At the DFT-r2SCAN level, BeRu3V2 (P-3m1) shows a shear modulus of 128 GPa and a Young's modulus of 331 GPa.

At the r2SCAN+U level, scheelite CrLuO4 shows a shear modulus of 65 GPa and a Young's modulus of 173 GPa.

At the r2SCAN+rVV10 level, RbSbS2 (P-1) shows a shear modulus of 12 GPa and a Young's modulus of 30 GPa.

At the DFT-r2SCAN level, DyTcFe (Imma) shows a shear modulus of 46 GPa and a Young's modulus of 124 GPa.

At the DFT-r2SCAN level, Sr8Cr7O32Se (P1) shows a shear modulus of 29 GPa and a Young's modulus of 75 GPa.

According to DFT-r2SCAN, Pt2Y5 (C2/c) has a shear modulus of 19 GPa and a Young's modulus of 53 GPa.

According to DFT-r2SCAN, Al3Zr2C4 (P63/mmc) has a shear modulus of 163 GPa and a Young's modulus of 384 GPa. Experiment gives Al3Zr2C4 (P63mc) a shear modulus of 152 GPa (ceramic) and a Young's modulus of 362 GPa (ceramic).

According to r2SCAN+rVV10, InGaSb2 (I-42d) has a shear modulus of 28 GPa and a Young's modulus of 71 GPa.

According to DFT-r2SCAN, InSc3O2 (Pmmn) has a shear modulus of 31 GPa and a Young's modulus of 82 GPa.

At the DFT-r2SCAN level, Zr4CN3 (Pm-3m) shows a shear modulus of 172 GPa and a Young's modulus of 421 GPa.

At the DFT-r2SCAN level, Ru3LuB2 (P6/mmm) shows a shear modulus of 114 GPa and a Young's modulus of 296 GPa.

At the DFT-r2SCAN level, Ga5Sm3O12 garnet shows a shear modulus of 87 GPa and a Young's modulus of 223 GPa. In the lab, it shows a shear modulus of 85.06 GPa (garnet, cubic, 293 K, Hill average of single-crystal constants, ultrasonic pulse).

At the r2SCAN+rVV10 level, Ac4GeTe3 (Cmmm) shows a shear modulus of 29 GPa and a Young's modulus of 74 GPa.

At the r2SCAN+rVV10 level, CdHgAsCl (Pmma) shows a shear modulus of 10 GPa and a Young's modulus of 26 GPa.

According to DFT-PBEsol, Pb3La4 (I-43d) has a shear modulus of 26 GPa and a Young's modulus of 67 GPa.

At the DFT-r2SCAN level, Tm2BaS4 (Pnma) shows a shear modulus of 38 GPa and a Young's modulus of 96 GPa.

According to DFT-r2SCAN, PbLaO (P4/nmm) has a shear modulus of 26 GPa and a Young's modulus of 68 GPa.

At the DFT (LDA) level, Sn3Ti5 (P63/mcm) shows a shear modulus of 55 GPa and a Young's modulus of 144 GPa.

At the DFT-r2SCAN level, CaPd5Ge2 (I4/mmm) shows a shear modulus of 39 GPa and a Young's modulus of 104 GPa.

At the r2SCAN+rVV10 level, MgTl2Cl8 (C2/m) shows a shear modulus of 9 GPa and a Young's modulus of 22 GPa.

At the DFT-r2SCAN level, BaNiZn2 (Cmcm) shows a shear modulus of 25 GPa and a Young's modulus of 64 GPa.

According to r2SCAN+rVV10, C4O8N8Cl4 (P21/c) has a shear modulus of 9 GPa and a Young's modulus of 22 GPa.

According to DFT-r2SCAN, PtDyAs (P63/mmc) has a shear modulus of 50 GPa and a Young's modulus of 133 GPa.

According to r2SCAN+U, Fe15CoRb16F48 (Fmmm) has a shear modulus of 32 GPa and a Young's modulus of 84 GPa.

According to r2SCAN+rVV10, Au3Sr2Ba2 (I213) has a shear modulus of 10 GPa and a Young's modulus of 28 GPa.

According to DFT-r2SCAN, bixbyite-type Zr2ON2 (Ibca) has a shear modulus of 100 GPa and a Young's modulus of 260 GPa.

According to DFT-r2SCAN, La5PTe4 (I4/mmm) has a shear modulus of 29 GPa and a Young's modulus of 75 GPa.

According to r2SCAN+U, GaFeBi2O6 (R3) has a shear modulus of 40 GPa and a Young's modulus of 107 GPa.

At the r2SCAN+D4 level, Bi3AsTe6 (R3m) shows a shear modulus of 18 GPa and a Young's modulus of 44 GPa.

According to r2SCAN+rVV10, K2CrO4 (Pnma) has a shear modulus of 16 GPa and a Young's modulus of 41 GPa.

At the DFT-r2SCAN level, LaRh3B (Pm-3m) shows a shear modulus of 69 GPa and a Young's modulus of 183 GPa.

At the r2SCAN+rVV10 level, MgCu2SiSe3S (Pmn21) shows a shear modulus of 26 GPa and a Young's modulus of 70 GPa.